Simulation summary

## Sn₃Ge₅Si₄ (Cm), neutral point defect V_{Ge} (site 3 of 5), 36-atom cell, from the pure elements
LDA results
remark: doubtful: it includes the strain energy of another functional's geometry
defect formation enthalpy ΔHf: 2.12 eV

## La₆GeP₂Te₃ (P1̄), neutral point defect V_{La} (next to 2 Ge, 1 P and 3 Te), 36-atom cell, from the pure elements
r²SCAN+SOC results
remark: doubtful: it includes the strain energy of another functional's geometry
defect formation enthalpy ΔHf: 4.13 eV

## InAsS₃, neutral point defect As_{S} (next to 2 As and 1 In) in a sheet, 20-atom cell, from the pure elements
SCAN results
remark: doubtful: it includes the strain energy of another functional's geometry
defect formation enthalpy ΔHf: 1.30 eV

## NbWS₂Se₂ (Cm), neutral point defect V_{S} (site 4 of 4), 24-atom cell, from the pure elements
rVV10 results
defect formation enthalpy ΔHf: 3.56 eV

## Si4Ge3Sn (Cmm2), neutral Si vacancy (next to 2 Ge and 2 Si), 32-atom cell, from the pure elements
rev-vdW-DF2 results
remark: doubtful: it includes the strain energy of another functional's geometry
defect formation enthalpy ΔHf: 1.96 eV

## Sr₂CaNbO₆ (P2₁/c), neutral point defect V_{O} (site 1 of 3), 40-atom cell, from the pure elements
BEEF-vdW results
remark: doubtful: it includes the strain energy of another functional's geometry
defect formation enthalpy ΔHf: -0.36 eV

## W₂TiMoS₈ (P3m1), neutral point defect W_{Ti}, 48-atom cell, from the pure elements
r²SCAN+D3(BJ)+SOC results
remark: doubtful: it includes the strain energy of another functional's geometry
defect formation enthalpy ΔHf: 1.92 eV

## Cs₂LaLuS₄ (P3̄m1), neutral point defect Oᵢ, 32-atom cell, from the pure elements
r²SCAN+rVV10 results
defect formation enthalpy ΔHf: -0.96 eV

## AlNbO4 (C2/c), neutral Nb vacancy, 24-atom cell, from the pure elements
HSE06 results
remark: doubtful: it includes the strain energy of another functional's geometry
defect formation enthalpy ΔHf: 17.23 eV

## HfZrCoSi₂ (C2/m), neutral point defect Co_{Hf}, 30-atom cell, from the pure elements
GGA-PBEsol results
defect formation enthalpy ΔHf: 2.55 eV

## ZrCoZnIn (F4̄3m), neutral point defect In_{Zn}, 32-atom cell, from the pure elements
GGA-PBEsol results
defect formation enthalpy ΔHf: 0.97 eV

## MnAu₄Al₂ (I4/mmm), neutral point defect V_{Mn}, 28-atom cell, from the pure elements
HSE06 results
remark: doubtful: it includes the strain energy of another functional's geometry
defect formation enthalpy ΔHf: 0.98 eV